DFT results

At the r²SCAN on r²SCAN+rVV10 geometries level, a surface F atom (bonded to Hf, and to Al of the adsorbate; 0.4 Å below the adsorbate-free surface's top heavy atom) beside reacted AlHMe2 (split into CH3Al (on F) and CH4 (with no bond to the surface)) on fluorinated (-111) facet of m-HfO2 (θ_F = 18.3 nm⁻²) (coverage 0.76 × 10¹⁴ cm⁻²) (remark: the surface is metastable, as it has a lower form; other products may be lower; less sure, as electrons probably drifted into a level that the hole pulls down) shows a QTAIM charge of F in the presence of the core hole, including the hole's charge of -0.04 e.